Crystal	Space group	Case	Method	Remark	Result
α-GaN	-	As_{N}–Fe_{Ga}, charge +1, spin 2, about C3v symmetry, nucleus: N with 1 Fe at 1.91 Å and 3 Ga at 1.95 to 1.98 Å, 1.91 Å from the atom with the most spin, mean of 3 alike	DD-PBE0 on HSE06 geometries	may be spin-contaminated; the sign means little, as η is near 1	¹⁴N nuclear quadrupole coupling constant 0.58 MHz
amorphous HfO2/amorphous InGaZnO4 heterostructure	-	In atom (bonded to 4 O at 2.03 to 2.12 Å; 3.4 Å from the defect's centre; 5.6 Å into the amorphous InGaZnO4 from the other interface) at an O vacancy (charge +2; 6.3 Å into the amorphous InGaZnO4 from the interface) in a stack	PBEsol ΔSCF on HSE06 geometries	atoms' shifts narrowly missed their lab check; one small model of the interface; includes a wider rearrangement of the stack; atoms move off their sites	ΔEB(In 3d) relative to the same atom in the defect-free system 0.75 eV; initial-state contribution to the In 3d core-level shift relative to the same atom without the defect 0.87 eV; In 3d ΔBE, final-state part (with defect minus without, same atom) -0.12 eV
cubic In2O3	-	Ga_{In}–O_{i}, charge +1, spin 1/2, on the In site with 6 O at a mean 2.19 Å, about C1 symmetry, nucleus: In with 6 O at 2.13 to 2.24 Å, 4.7 Å from the atom with the most spin	DFT-HSE06	-	indium-115 quadrupole coupling constant eQV_zz/h -88.7 MHz; nuclear quadrupole coupling asymmetry η 0.82; spin density integrated over the atom's Voronoi cell 0.001 electrons; d-projected spin magnetization within the atom's PAW sphere 0.001 electrons
β-Si3N4(0001) with 6.0 surface NH2 and 6.0 surface NH species per square nanometre	-	reaction N-H* + Sb(NMe2)3 → N-Sb(NMe2)2* + HNMe2 (first ligand exchange), A = 1.50 nm² per surface cell	transition-state theory on r2SCAN+rVV10	this method missed its lab check on barriers	log10(k/s⁻¹) from the adsorbed state at 100 °C 1.7; log10(k/s⁻¹) from the adsorbed state at 200 °C 3.9; log10(k/s⁻¹) from the adsorbed state at 300 °C 5.4; log10(k/s⁻¹) from the adsorbed state at 400 °C 6.4
amorphous In-Zn oxide (In:Zn = 1:1)	-	O atom (bonded to 1 In and 3 Zn at 1.92 to 2.08 Å), defect-free, quenched sample 5	LAK on r2SCAN geometries	such values missed their lab check; a learned potential made the glass	¹⁷O QCC (C_Q) 3.23 MHz
Ga dangling bond (back-bonds to two As and one O) near Al2O3 on In0.5Ga0.5As(001) with a cation-terminated surface	-	0.5 Å into the In0.5Ga0.5As from interface 1, the upper cation-terminated (001) face of In0.5Ga0.5As against Al2O3, total charge 0, reaction: among the atoms of Ga• + HCl, a step that breaks As-In, In-O, O-Al and Cl-H and forms In-O, In-Cl, Ga-H and Al-O	HSE06 + transition-state theory with a kT/h prefactor	one path at one site in one model; a more direct path may be much lower; the reactants have a lower arrangement; not checked against measurements	log10 of the ZPE-corrected forward rate constant in s⁻¹ at 125 °C 11.0; log10 of the ZPE-corrected forward rate constant in s⁻¹ at 400 °C 12.0
ZrO2(001) (monoclinic, hydroxylated, 7.5 bridging OH/nm²)	-	band of the rock of CH3 bonded to Si (the highest in wavenumber of 3 such; 3 modes per cell) at the reacting site after the step O-H* + SiMe3(NMe2) → O-SiMe3* + HNMe2, in-plane cell area of 1.1 nm²	r2SCAN+rVV10	not checked against measurements; the product may have lower forms	infrared band strength per cell for out-of-plane polarisation 12 km/mol
gas-phase formation of Mo(CH3S)Cl3 and HCl from MoCl4 and CH3SH by protonolysis	-	-	ωB97M-V//ωB97X-D3(BJ)	-	ratio of the Eckart tunneling-corrected to the uncorrected rate constant for the highest TS at 100 °C 1.4; ratio of the Eckart tunneling-corrected to the uncorrected rate constant for the highest TS at 200 °C 1.3; ratio of the Eckart tunneling-corrected to the uncorrected rate constant for the highest TS at 300 °C 1.2; ratio of the Eckart tunneling-corrected to the uncorrected rate constant for the highest TS at 400 °C 1.1
clean Ge(100)-p(2×2) with buckled dimers	-	C atom (bonded to 2 F and C, and to Ge of the surface; C-F 1.37 Å, C-C 1.50 Å, C-surface Ge 2.05 Å) of intact adsorbed hexafluorobutadiene, coverage = 0.78/nm2	r2SCAN+rVV10	-	height z (z = 0 at the top heavy atom of the adsorbate-free surface) 1.4 Å
Al(CH2CHCH2)(CH3)* → Al(CH3)* + CH2CHCH2* on Al-terminated Ni2Al3(10-11)	-	-	r2SCAN+rVV10//rev-vdW-DF2	the same calculation in rev-vdW-DF2 missed its lab check	activation barrier relative to the adsorbed reactant 0.54 eV
the reaction Al(dmap)(CH3)* → Al(CH3)* + dmap* on Al-terminated NiAl(100)	-	dmap: 1-dimethylamino-2-propoxide	rev-vdW-DF2	this method puts whole depositions too far uphill	ΔE of reaction with adsorbates at infinite separation -0.52 eV
[VO(H2O)5]²⁺ + HPO4²⁻ = [VO(HPO4)(H2O)4] + H2O (aqueous)	-	ligand, in any protonation state: phosphate	ωB97M-V/C-PCM//B3LYP-D4 with no outer waters	the same calculation in ωB97M-V/SMD missed its lab check	log10 of the stability constant at 25 °C 31.9
cation-codoped polar orthorhombic ZrO2 containing Al (3.12% of cation sites) and V (3.12% of cation sites)	-	zero stress, single Zr30AlVO64 SQS, single domain, axis 1 ∥ long axis, axis 3 ∥ P (fluorite reference)	DFT-PBEsol	not checked against measurements	elastic stiffness constant C44 70 GPa; elastic stiffness constant C55 68 GPa; elastic stiffness constant C66 100 GPa
HfZrO4	Pc	Mg_{Hf}–N_{O}, polar o-phase, alternating Hf/Zr (001) layers, q = +2, 3-coordinate O site, defect point group C1	HSE06 at r2SCAN's lattice	-	average N–O bond length over 2 bonds to the defect N 1.339 Å
monoclinic HfO2	-	S_{O}–V_{O}, q = -1, S = 1/2, 3-fold and 3-fold coordinated O sites with mean Hf–O distances of 2.08 and 2.08 Å, approximate C1 symmetry	PBEsol on HSE06 geometries	this charge is never the stable one	N↑ − N↓ summed over all Hf atoms 0.66 electrons; N↑ − N↓ summed over all O atoms 0.30 electrons; N↑ − N↓ summed over all S atoms 0.04 electrons
La substituting for Si in a stack of a-HfO2 and a-SiO2 between TiN(001) electrodes, with 1.7 extra O per nm²	-	3.5 Å from the electrode's outer plane at interface 2 (with the amorphous SiO2), in the amorphous SiO2, at a site bonded to 4 O, 8.6×10¹³ per cm²	DFT-HSE06	one site in one model; the defect moves or rebonds away from this site; includes another atom's leaving its site	Bader electron transfer from the defect to the electrode -0.38; Bader charge on La 2.27 e